DFT results

Within PBEsol, HfNiSi2 (space group P4/nmm) (remark: without LO-TO splitting) is found to have a highest zone-center phonon frequency of 388 cm⁻¹.
Within r2SCAN, Ta2Nb3Mo (space group Amm2) is found to have a volume of 17.6 Å³ per atom.
Cd2ZnSeTe2 (space group Cmc2_1) was studied in sX-LDA, where its calculated smallest direct gap equals 1.398 eV.
A neutral Ba vacancy (site 2 of 2) in Ba3Sc2BiO9 (space group P-3m1) (30-atom cell, from the pure elements) was studied in PET-OMAD-S (machine-learned potential), where its formation energy equals 9.58 eV.
Within HSE06, the Ag(Cu) defect (next to 4 Al, 1 Cu and 3 Ni) in Ni3Cu3Al2 (space group R3m) (on 1 of 12 sublattice sites) is found to have a density of states within about 0.4 eV of the Fermi level of 0.358 states/eV per atom.
The Ta(Pt) defect (site 1 of 2) in D0c Pt3Al (on 1 of 24 sublattice sites) was studied in PET-OMAD-S (machine-learned potential), where its substitution energy equals -0.48 eV.
Within LDA, the Bi(Mg) defect (site 1 of 2) in Mg3Pb5S8 (space group Amm2) (on 1 of 6 sublattice sites) (remark: doubtful: it includes the strain energy of another functional's geometry) is found to have a substitution energy of 2.71 eV.
Within SCAN+rVV10, HfZr3Mo4Si4 (space group Pm) is found to have a density of states within about 0.4 eV of the Fermi level of 0.425 states/eV per atom.
Within r²SCAN+D3(BJ), AuN2Te (space group P-1) is found to have a shear modulus (Hill average) of 4.87 GPa, a Young's modulus (Hill average) of 12.72 GPa and a Poisson's ratio (Hill average) of 0.305.
Within PBEsol, Co3CuAl4 (space group P4/mmm) is found to have a density of states within about 0.4 eV of the Fermi level of 0.419 states/eV per atom.
Within r2SCAN, a neutral Ti vacancy in Ti2Al2Hf2C5 (space group R-3m) (33-atom cell, from the pure elements) is found to have a formation energy of 4.99 eV.
Within r²SCAN+D3(BJ)-ATM, the Cu(i)[0] defect in BaSrGa4O8 (space group Imm2) (28-site supercell, all Δμ = 0 relative to the elemental phases) is found to have a formation energy of 3.02 eV.